DFT results

Crystal  Case  Theory  Remark  r_min from O to the host [Å]  Oxygen coordination number
single O atom inserted into amorphous W39Si23N38  multi-cell average, minimum-energy site  r2SCAN  a most stable site has a host atom moved to another place, and a lower one may have been missed; a learned potential made the glass  1.66  2.7